DFT results

[r2SCAN+rVV10] Pd1 Pt1 S6 Sn2 (Cm, No. 8): average distance from the Sn site to its 4 nearest neighbors = 2.412 Å
[r2SCAN] ordered SnCdSe1.5Te0.5 (C2/m, No. 12): average distance from the Sn site to its 4 nearest neighbors = 2.997 Å
[r2SCAN+rVV10] Nb1 Sn1 Ta1 Te6 (Cm, No. 8): average distance from the Sn site to its 4 nearest neighbors = 3.101 Å
[r2SCAN] Se2 Sn1 (C2/c, No. 15): average distance from the Sn site to its 4 nearest neighbors = 2.551 Å